{"compound": "clean C54-TiSi2(001) slab", "system": "C atom (bonded to 3 H and C; one of 8 alike) of intact adsorbed Ta(NtBu)(NEt2)3, adsorption density 0.64 nm⁻²", "method": "PBEsol ΔSCF on r2SCAN+rVV10 geometries", "remark": "its lab check passed, but had no case like this; the thin slab distorts; the surface is metastable, as it has a lower form; partly dissociated, with a bond stretched by over 18%; at best metastable, as a reacted form is lower; a bond of the surface opens; the hole is probably overscreened in this small cell; a charge-transfer final state, so the main line may lie higher", "core-level C 1s binding energy (from the Fermi level, calibrated to one measured line) [eV]": 285.57}
{"compound": "amorphous SiO2 bearing 4.1 fluorine atoms per square nanometer", "system": "C atom (bonded to 2 H, N and C; C-N 1.51 Å, C-C 1.52 Å) of intact adsorbed Hf(NEt2)4, adsorption density 0.69 nm⁻²", "method": "HSE06 ΔSCF on r2SCAN+rVV10 geometries", "remark": "its lab check passed, but had no case like this; one small patch, and a learned potential made the glass; the surface is metastable, as it has a lower form", "core-level C 1s binding energy (from the vacuum level of the adsorbate-free surface, calibrated to one measured line) [eV]": 291.82}
{"compound": "bare amorphous Al2O3 substrate", "system": "C atom (bonded to H, 2 C and Ru; one of 10 alike) of intact adsorbed RuCp2, adsorption density 0.90 nm⁻²", "method": "PBEsol ΔSCF on r2SCAN+rVV10 geometries", "remark": "its lab check passed, but had no case like this; one small patch, and a learned potential made the glass; a bond of the surface opens", "core-level C 1s binding energy (from the vacuum level of the adsorbate-free surface, calibrated to one measured line) [eV]": 291.87}
{"compound": "pristine NiSi(010) in the Pnma setting with b as the smallest lattice parameter", "system": "C atom (bonded to H, N and C, and to Si of the surface) of intact adsorbed pyrrole, adsorption density 0.89 nm⁻²", "method": "PBEsol ΔSCF on r2SCAN+rVV10 geometries", "remark": "its lab check passed, but had no case like this; the thin slab distorts; the surface is metastable, as it has a lower form", "core-level C 1s binding energy (from the Fermi level, calibrated to one measured line) [eV]": 285.53}
{"compound": "uncovered (110) face of tantalum", "system": "C atom (in C3H9Si; bonded to 3 H and Si, and to Ta of the surface; one of 2 alike) of the adsorbed product of the step SiHMe3 → SiMe3* + H*, adsorption density 0.81 nm⁻²", "method": "PBEsol ΔSCF on r2SCAN+rVV10 geometries", "remark": "its lab check passed, but had no case like this; the product may have lower forms", "core-level C 1s binding energy (from the Fermi level, calibrated to one measured line) [eV]": 283.96}
{"compound": "hydroxylated monoclinic HfO2(-111), with 2.3 terminal OH and 2.3 bridging OH per nm²", "system": "C atom (bonded to 3 H and C; one of 3 alike) of intact adsorbed dicobalt hexacarbonyl tert-butylacetylene, coverage 0.76 per nm²", "method": "r2SCAN ΔSCF on r2SCAN+rVV10 geometries", "remark": "its lab check passed, but had no case like this; less sure, as electrons probably drifted into a level that the hole pulls down", "core-level C 1s binding energy (from the vacuum level of the adsorbate-free surface, calibrated to one measured line) [eV]": 290.43}
{"compound": "bare Pt(111)", "system": "C atom (in C2H6N; bonded to 3 H and N; one of 2 alike) of the adsorbed product of the step Hf(NMe2)4 → Hf(NMe2)3* + NMe2*, coverage 0.94 per nm²", "method": "r2SCAN ΔSCF on r2SCAN+rVV10 geometries", "remark": "its lab check passed, but had no case like this; the program warned about the relaxation's electronic state; the product may have lower forms", "core-level C 1s binding energy (from the Fermi level, calibrated to one measured line) [eV]": 284.84}
{"compound": "pristine In0.5Ga0.5As(110)", "system": "C atom (bonded to O and 2 C) of intact adsorbed hexafluoroacetylacetone (enol), adsorption density 0.69 nm⁻²", "method": "HSE06 ΔSCF on r2SCAN+rVV10 geometries", "remark": "its lab check passed, but had no case like this; the alloy is an ordered stand-in; less sure, as electrons probably drifted into a level that the hole pulls down", "core-level C 1s binding energy (from the vacuum level of the adsorbate-free surface, calibrated to one measured line) [eV]": 291.09}
{"compound": "bare Ir(111)", "system": "C atom (in C5O5W; bonded to O and W; one of 3 alike) of the adsorbed product of the step W(CO)6 → W(CO)5* + CO*, coverage 0.98 per nm²", "method": "r2SCAN ΔSCF on r2SCAN+rVV10 geometries", "remark": "its lab check passed, but had no case like this; the product may have lower forms", "core-level C 1s binding energy (from the Fermi level, calibrated to one measured line) [eV]": 285.66}
{"compound": "uncovered (111) face of copper", "system": "C atom (in CO; bonded to O, and to 3 Cu of the surface; one of 2 alike) of the adsorbed product of the step W(CO)5* → W(CO)4* + CO* (earlier: W(CO)6 dissociates at its bond to CO), adsorption density 1.14 nm⁻²", "method": "r2SCAN ΔSCF on r2SCAN+rVV10 geometries", "remark": "its lab check passed, but had no case like this; the product may have lower forms", "core-level C 1s binding energy (from the Fermi level, calibrated to one measured line) [eV]": 285.63}
{"compound": "bare Rh(111)", "system": "C atom (bonded to 3 H and Si) of intact adsorbed SiMeCl3, coverage 1.01 per nm²", "method": "PBEsol ΔSCF on r2SCAN+rVV10 geometries", "remark": "its lab check passed, but had no case like this; at best metastable, as a reacted form is lower", "core-level C 1s binding energy (from the Fermi level, calibrated to one measured line) [eV]": 284.46}
{"compound": "distorted form of the adsorbate-free c-TaN(100) surface", "system": "C atom (bonded to 3 H and Al, and to Ta of the surface) of intact adsorbed AlMe2(OiPr), adsorption density 0.65 nm⁻²", "method": "PBEsol ΔSCF on r2SCAN+rVV10 geometries", "remark": "its lab check passed, but had no case like this; the thin slab distorts; the surface is metastable, as it has a lower form; the slab is probably too thin, so it may be 0.4 eV off", "core-level C 1s binding energy (from the Fermi level, calibrated to one measured line) [eV]": 284.60}
{"compound": "uncovered (110) face of tungsten", "system": "C atom (bonded to 3 H and Ga, and to W of the surface; one of 2 alike) of intact adsorbed GaMe3, adsorption density 0.88 nm⁻²", "method": "RPBE ΔSCF on r2SCAN+rVV10 geometries", "remark": "its lab check passed, but had no case like this; at best metastable, as a reacted form is lower", "core-level C 1s binding energy (from the Fermi level, calibrated to one measured line) [eV]": 283.46}
{"compound": "OH-terminated m-ZrO2(-111) (4.5 bridging OH nm⁻²)", "system": "C atom (bonded to 2 H and 2 C; one of 2 alike) of intact adsorbed Ru(EtCp)2, adsorption density 0.75 nm⁻²", "method": "r2SCAN ΔSCF on r2SCAN+rVV10 geometries", "remark": "its lab check passed, but had no case like this", "core-level C 1s binding energy (from the vacuum level of the adsorbate-free surface, calibrated to one measured line) [eV]": 289.93}
{"compound": "NH2- and NH-covered beta-phase Si3N4(0001) (6.0 and 6.0 per nm², respectively)", "system": "C atom (in a molecule with no bond to the surface; bonded to 2 H and 2 C; one of 2 alike) of intact adsorbed BuOH, adsorption density 0.67 nm⁻²", "method": "r2SCAN ΔSCF on r2SCAN+rVV10 geometries", "remark": "its lab check passed, but had no case like this", "core-level C 1s binding energy (from the vacuum level of the adsorbate-free surface, calibrated to one measured line) [eV]": 289.22}
{"compound": "pristine GaN(10-10)", "system": "C atom (in C4H13N2Si; bonded to 3 H and N; C-N 1.45 Å; one of 2 alike) of reacted SiH(NMe2)3 (split into C4H13N2Si (on Ga and N) and C2H6N (on Ga)), adsorption density 1.01 nm⁻²", "method": "r2SCAN ΔSCF on r2SCAN+rVV10 geometries", "remark": "its lab check passed, but had no case like this; other products may be lower", "core-level C 1s binding energy (from the vacuum level of the adsorbate-free surface, calibrated to one measured line) [eV]": 290.71}